Calculated properties

glassy MgSiO3, reaction Mg-O + NH3 → Mg-NH2 + H-O of one molecule with one Mg-O bond, product configuration, at one 1.97 Å Mg–O bond chosen for a low transition state, attacked Mg bonded to 4 O, leaving O bonded to 1 Si and 2 Mg at 91° and 141° to it
functional: r2SCAN+rVV10
remark: a learned potential made the glass; other bonds change too; the attacked bond doesn't fully break
Bader charge on Mg at the site of attack: 1.67 e
atoms-in-molecules (AIM) net charge of the leaving oxygen: -1.50 e
Bader charge on the N atom of the molecule: -1.59 e
Bader charge on the transferred H atom: 0.67 e